Calculated properties

PtPdSi (F-43m, cubic), As<sub>Si</sub>, 1 out of 8 | PET-OMat-S (machine-learned potential) | energy of substitution: 1.5 eV
NbWTe4 (P-6m2), I substituting for Te (next to 3 W), 1 in 16 | DFT (LDA) (remark: doubtful: it includes the strain energy of another functional's geometry) | energy of substitution: 0.1 eV
ordered In<sub>0.75</sub>Ga<sub>0.25</sub>As (P-43m, cubic), Pb<sub>Ga</sub>, 1 out of 4 | DFT (LDA) (remark: doubtful: it includes the strain energy of another functional's geometry) | energy of substitution: 1.2 eV
B20 CoGe, Zn<sub>Ge</sub>, 1 out of 16 | PET-OMat-S (machine-learned potential) | energy of substitution: 0.2 eV